Computed values

[mBJ] Al2LuLaO6 in R32, #155: computed band gap = 5.15 eV
[PET-OMat-S (machine-learned potential)] VZr6HfN8 in P2/m, #10: bulk modulus = 237 GPa
[r2SCAN] WP in P-6m2 (remark: without LO-TO splitting): top optical phonon = 404 cm-1
[CHGNet 0.3.0 (machine-learned potential)] Hf2CN in R-3m, #166, +0.5% uniaxial strain along [100]: energy relative to the unstrained cell = 0.246 meV/atom, uniaxial stress, positive in tension = 1.216 GPa